| compound | case | functional | remark | result |
|---|---|---|---|---|
| α-cristobalite SiO2(101) surface with 4.9 single silanol groups per nm² | band of the bend of OH bonded to Si (mixed with the Si-O stretch of OH bonded to Si; motion of the slab's own bonds; the higher in wavenumber of 2 such; 4 modes per cell) at the reacting site before the step O-H* + SiPh(OMe)3 → O-SiPh(OMe)2* + MeOH, simulation cell of 1.6 nm² | r2SCAN+rVV10 | not checked against measurements | infrared intensity (per cell, field normal to the surface) 140 km/mol |
| otherwise clean Si(001)-2×1 | band of the Si-Cl stretch of Cl bonded to Si (mixed with the motion of the slab's own bonds; one mode per cell) at the reacting site before the step Cl* + H* → HCl(g) (at the two atoms of one dimer (Si-Cl and Ge-H)), 2.4 nm² cell | GGA-PBEsol | not checked against measurements; rough, from few k-points | infrared intensity (per cell, summed over both in-plane directions) 130 km/mol |